molybdenite (MoS2) (P6_3/mmc, no. 194), Re-Cl pair (ReMo–ClS), 2H polytype, at the measured lattice, charge 0, atom: Re with 5 S at 2.31 to 2.38 Å, part of the defect; PBEsol ΔSCF on r²SCAN geometries (remark: such values missed their lab check, which had only other elements; the frozen core may make Re's shifts too large); core-level Re 4f binding-energy shift (relative to Re on Mo's site at charge +1) -1.44 eV